DFT results

Formula	Space group	System	Theory	Remark	Surface energy per unit area [J/m2]
FeSO4(100) surface	Pmn2_1, no. 31	11.9 Å film	SevenNet-l3i5 (machine-learned potential)	not the ground state	0.30
KP(100) surface	P2_12_12_1, no. 19	15.0 Å film	HISS	doubtful: it includes the strain energy of another functional's geometry	0.52